First-principles data

Crystal	Space group	Method	Remark	Result
ZrPdSi	Pnma	r²SCAN	-	Δa/a (%) per 1% ΔV/V 0.36; relative change in lattice constant b (%) for a volume expansion of 1% 0.33; percent change in lattice parameter c per 1% change in volume 0.30
MnFe7	I4/mmm	r²SCAN	-	Δa/a (%) per 1% ΔV/V 0.36; percent change in lattice parameter c per 1% change in volume 0.29
Ga2TeS2	I41md	r²SCAN+rVV10	-	Δa/a (%) per 1% ΔV/V 0.32; percent change in lattice parameter c per 1% change in volume 0.36
ScInTe3	Cmc21	r²SCAN+rVV10	-	Δa/a (%) per 1% ΔV/V 0.20; relative change in lattice constant b (%) for a volume expansion of 1% 0.59; percent change in lattice parameter c per 1% change in volume 0.21
CdBe4Te5	I-4m2	r²SCAN+rVV10	-	Δa/a (%) per 1% ΔV/V 0.36; percent change in lattice parameter c per 1% change in volume 0.29
CaPd2Si2	I4/mmm	r²SCAN	-	Δa/a (%) per 1% ΔV/V 0.39; percent change in lattice parameter c per 1% change in volume 0.22
CsAlSiO4	Pna21	r²SCAN	-	Δa/a (%) per 1% ΔV/V 0.74; relative change in lattice constant b (%) for a volume expansion of 1% 0.13; percent change in lattice parameter c per 1% change in volume 0.13
α-yttrium dicarbide	-	r²SCAN	-	Δa/a (%) per 1% ΔV/V 0.40; percent change in lattice parameter c per 1% change in volume 0.20
C8H9F8N4NiSb	P4/nmm	r²SCAN+rVV10	-	Δa/a (%) per 1% ΔV/V 0.28; percent change in lattice parameter c per 1% change in volume 0.43
PbMnO(BO3)	Pnma	r²SCAN+U	-	Δa/a (%) per 1% ΔV/V 1.15; relative change in lattice constant b (%) for a volume expansion of 1% 0.19; percent change in lattice parameter c per 1% change in volume -0.34
Gd3ScO6	Cmc21	r²SCAN	-	Δa/a (%) per 1% ΔV/V 0.37; relative change in lattice constant b (%) for a volume expansion of 1% 0.35; percent change in lattice parameter c per 1% change in volume 0.28
Zr5CSb3	P63/mcm	r²SCAN	-	Δa/a (%) per 1% ΔV/V 0.31; percent change in lattice parameter c per 1% change in volume 0.37
YScO2(O2)	Cm	r²SCAN	-	Δa/a (%) per 1% ΔV/V 0.29; relative change in lattice constant b (%) for a volume expansion of 1% 0.32; percent change in lattice parameter c per 1% change in volume 0.38
In6WO12	R-3	r²SCAN	-	Δa/a (%) per 1% ΔV/V 0.36; percent change in lattice parameter c per 1% change in volume 0.28
Bi3SbTe6	R-3m	r²SCAN+rVV10	-	Δa/a (%) per 1% ΔV/V 0.17; percent change in lattice parameter c per 1% change in volume 0.65
ThIrGa	P-62m	r²SCAN	-	Δa/a (%) per 1% ΔV/V 0.44; percent change in lattice parameter c per 1% change in volume 0.13
LaFeSi2	Cmcm	r²SCAN	In frozen waves, with the same functional and other k-points, the mode nearest to the one at 158 cm⁻¹ lies at 147, so that frequency is doubtful	Δa/a (%) per 1% ΔV/V 0.34; relative change in lattice constant b (%) for a volume expansion of 1% 0.36; percent change in lattice parameter c per 1% change in volume 0.30
SrCu2O3	Cmmm	r²SCAN	-	Δa/a (%) per 1% ΔV/V 0.18; relative change in lattice constant b (%) for a volume expansion of 1% 0.11; percent change in lattice parameter c per 1% change in volume 0.71
Ti5GaSb2	I4/mcm	r²SCAN	-	Δa/a (%) per 1% ΔV/V 0.29; percent change in lattice parameter c per 1% change in volume 0.42
AgCu2PS4	I-42m	r²SCAN	-	Δa/a (%) per 1% ΔV/V 0.27; percent change in lattice parameter c per 1% change in volume 0.45
In3Te4	R-3m	r²SCAN+rVV10	-	Δa/a (%) per 1% ΔV/V 0.16; percent change in lattice parameter c per 1% change in volume 0.67
Sc6TaO12	R-3	r²SCAN	-	Δa/a (%) per 1% ΔV/V 0.36; percent change in lattice parameter c per 1% change in volume 0.29
tetragonal Mn2B	I4/mcm	r²SCAN	In frozen waves, with the same functional and other k-points, the mode nearest to the one at 592 cm⁻¹ lies at 619, so that frequency is doubtful	Δa/a (%) per 1% ΔV/V 0.31; percent change in lattice parameter c per 1% change in volume 0.39
HfNiAl	P-62m	r²SCAN	-	Δa/a (%) per 1% ΔV/V 0.30; percent change in lattice parameter c per 1% change in volume 0.40
high-temperature hexagonal barium monoaluminate	-	r²SCAN	-	Δa/a (%) per 1% ΔV/V 0.38; percent change in lattice parameter c per 1% change in volume 0.25
W2N	P63/mmc	r²SCAN	-	Δa/a (%) per 1% ΔV/V 0.35; percent change in lattice parameter c per 1% change in volume 0.31
Y2TeO6	P212121	r²SCAN	-	Δa/a (%) per 1% ΔV/V 0.27; relative change in lattice constant b (%) for a volume expansion of 1% 0.36; percent change in lattice parameter c per 1% change in volume 0.38
AuTaS2	P-6m2	r²SCAN	-	Δa/a (%) per 1% ΔV/V 0.46; percent change in lattice parameter c per 1% change in volume 0.09
orthorhombic Ga2Se3	Imm2	r²SCAN+rVV10	-	Δa/a (%) per 1% ΔV/V 0.25; relative change in lattice constant b (%) for a volume expansion of 1% 0.30; percent change in lattice parameter c per 1% change in volume 0.45
C14 CaMg2	-	r²SCAN	-	Δa/a (%) per 1% ΔV/V 0.33; percent change in lattice parameter c per 1% change in volume 0.33
ordered AgAlTe1.5Se0.5	C2	r²SCAN+rVV10	-	Δa/a (%) per 1% ΔV/V 0.36; relative change in lattice constant b (%) for a volume expansion of 1% 0.30; percent change in lattice parameter c per 1% change in volume 0.33
KCd4As3	R-3m	r²SCAN+rVV10	-	Δa/a (%) per 1% ΔV/V 0.23; percent change in lattice parameter c per 1% change in volume 0.55